Si–O hydrolysis (cluster: Si(OSiH3)2Cl-OSiH3, model for: SiO2, reagent and solvent: water), 3 additional explicit water molecules, pure water, associative mechanism
functional: r2SCAN-D4/SMD//B3LYP-D4
remark: this method missed its lab check; the change with temperature is unreliable
log10 of the Eyring rate per bond in s⁻¹ (80 °C, in pure water): 2.6
log10 of the Eyring rate per bond in s⁻¹ (160 °C, in pure water): 2.7

vacant N site close to the coherent, pseudomorphic Al0.25Ga0.75N/GaN(0001) interface, d = 6.0 Å into Al0.25Ga0.75N from interface 1, (0001) Ga-face of GaN abutting Al0.25Ga0.75N, NN: 1 Al + 3 Ga
functional: HSE06
remark: one site in one model; this method missed its lab check
transition level above valence band of GaN (+3/+1): 0.62 eV
transition level below conduction band of GaN (+3/+1): 2.59 eV
transition level above valence band of Al0.25Ga0.75N (+3/+1): 0.78 eV
transition level below conduction band of Al0.25Ga0.75N (+3/+1): 2.93 eV

single Ru adatom on the Mo_0.75Cu_0.25 top layer of Mo(110)
functional: r2SCAN+rVV10
remark: the added element's arrangement is assumed
distance to the nearest Mo atom (at its lowest site): 2.36 Å
height above the clean surface's outermost atom (at its lowest site): 1.73 Å
Bader charge (at its lowest site): -0.58 e
magnitude of its Hirshfeld spin moment (at its lowest site): 0.00 μB

wurtzite-type Al0.67Sc0.33N(0001) capacitor with Ti-terminated TiN(111) electrodes at zero bias, 12 cation layers, ordered alloy whose minority cations form zigzag chains, rocksalt TiN pseudomorphic to the film, single ferroelectric domain, abrupt junctions
functional: RPBE on r2SCAN+rVV10 geometries
remark: the same calculation in HSE06 missed its lab check; the electrode is strained by up to 5.6%
electron barrier (interface that the polarization points away from): 0.60 eV
electron barrier (interface that the polarization points toward): 1.59 eV
hole barrier (interface that the polarization points away from): 2.43 eV
hole barrier (interface that the polarization points toward): 1.44 eV

amorphous In-Ga-Zn oxide (In:Ga:Zn = 1:4:1), Ga atom (with a share of the trapped electrons; neighbours O at 1.87, 1.89 and 2.08 Å; nearest metal Ga at 2.52 Å; 1.71 Å from the defect) at an O vacancy (charge 0; the missing O was bonded to 3 Ga; nearest metals Ga at 1.6 Å, Ga at 1.7 Å, Ga at 2.4 Å, Ga at 2.8 Å and Ga at 3.2 Å)
functional: r2SCAN ΔSCF
remark: not checked against measurements; a learned potential made the glass
core-level Ga 2p binding-energy shift (relative to its element's mean in the defect-free film): -0.18 eV

H loss from cyclo[CCH2CH2CHCHCH2CHCH]* to the surface, giving cyclo[CCCH2CH2CHCHCH2CH]* + H*, on Rh(211)
functional: rev-vdW-DF2
remark: not checked against measurements
reaction energy (each species adsorbed separately): -0.18 eV

ScNi2In in Fm-3m, r2SCAN structure
functional: r2SCAN + SOC
product ρλ of resistivity and mean free path (constant mean free path): 9.22 ×10⁻¹⁶ Ω m²

H-transfer step from adsorbed CH3CH2CH2CH2 to the Ru(10-11) surface, CH3CH2CH2CH2* → CH3CH2CHCH2* + H*
functional: harmonic transition-state theory on rev-vdW-DF2
remark: this method missed its lab check on barriers
log10 of the forward rate constant in s⁻¹ (200 °C): 11.9
log10 of the forward rate constant in s⁻¹ (300 °C): 12.1
log10 of the forward rate constant in s⁻¹ (400 °C): 12.2
log10 of the backward rate constant in s⁻¹ (300 °C, per site at unit coverages): 7.3

monoclinic hafnium dioxide, As dopant on an O site, 4-coordinate O site, mean O–Hf bond length 2.20 Å, spin-only moments 0 μB (charge +5) and 1 μB (charge +4), charge +5 in a higher-lying local minimum
functional: HISS
remark: it has rearranged away from the named sites; one charge is never the lowest (negative U); an unsure charge correction; the host also self-traps holes; such barriers missed their lab check, and real ones can be far lower
classical capture barrier from the configuration-coordinate curves (hole capture at charge +4): 0.02 eV
Marcus capture barrier (hole capture at charge +4): 0.02 eV

symmetric Σ57 (774) tilt boundary about [1-10] in bcc-W
functional: RPBE
remark: the same calculation in r2SCAN missed its lab check
grain boundary energy: 2.610 J/m²

α-aluminium oxide, Fe in an interstitial position, charge state +2, free-carrier scattering neglected, directionally averaged
functional: HSE06 (partly with r2SCAN force constants) + T-matrix and Boltzmann transport
remark: the same calculation in r2SCAN missed its lab check on dopants that give free carriers; the defect's scattering is probably a little low
lattice thermal conductivity at 300 K (1e17 defects/cm³): 37.3 W/(m K)
lattice thermal conductivity at 300 K (1e18 defects/cm³): 37.2 W/(m K)
lattice thermal conductivity at 300 K (1e19 defects/cm³): 36.2 W/(m K)
lattice thermal conductivity at 300 K (1e20 defects/cm³): 29.7 W/(m K)
lattice thermal conductivity at 300 K (1e21 defects/cm³): 16.1 W/(m K)

Si(100)-2×1 with both atoms of every dimer capped by a single H, reaction Si-H* + Hf(NEtMe)4 → Si-NEtMe* + HfH(NEtMe)3 (ligand's swap with surface hydrogen), slab model with a 1.18 nm² lateral cell
functional: r2SCAN+rVV10
remark: crowded by its periodic images
Si-N distance at the transition state (a bond that the reaction forms): 2.42 Å
Hf-H distance at the transition state (a bond that the reaction forms): 2.28 Å
Si-H distance at the transition state (a bond that the reaction breaks): 1.53 Å
Hf-N distance at the transition state (a bond that the reaction breaks): 2.14 Å
lower bound on the transition state's imaginary frequency: 104 cm-1

aqueous [SiF2(OH)3]⁻, trigonal bipyramidal, singlet
functional: B3LYP-D4/C-PCM with no outer waters
O-H bond length of the most positive H: 0.968 Å
zero-point energy: 128.3 kJ/mol
coordination number of Si: 5

Al(CH3CH(CH2)CH3)3 adsorbed on Al-terminated γ-TiAl(110)
functional: r2SCAN+rVV10//rev-vdW-DF2
remark: the same calculation in rev-vdW-DF2 missed its lab check on binding energies; some starts fell apart, so it may be short-lived; the slab's lower magnetic state isn't used
harmonic free energy of adsorption at 10 Pa (200 °C): 0.27 eV
harmonic free energy of adsorption at 10 Pa (300 °C): 0.58 eV
harmonic free energy of adsorption at 10 Pa (400 °C): 0.89 eV

zincblende boron nitride, Zn dopant on a B site, net charge: +1, unpaired electrons: 2, free-carrier scattering omitted
functional: HSE06 (partly with r2SCAN force constants) + T-matrix and Boltzmann transport
remark: the same calculation in r2SCAN missed its lab check on dopants that give free carriers; the defect's scattering is probably a little low; leaves out scattering by the defect's spin or reorientation; rough, as its spin state depends on the k-points
lattice thermal conductivity at 300 K (1e17 defects/cm³): 899 W/(m K)
lattice thermal conductivity at 300 K (1e18 defects/cm³): 856 W/(m K)
lattice thermal conductivity at 300 K (1e19 defects/cm³): 677 W/(m K)
lattice thermal conductivity at 300 K (1e20 defects/cm³): 327 W/(m K)
lattice thermal conductivity at 300 K (1e21 defects/cm³): 97.6 W/(m K)

Σ33 (225)[1-10] symmetric tilt grain boundary in rock-salt TiN
functional: PBEsol
remark: not checked against measurements
grain boundary energy: 2.926 J/m²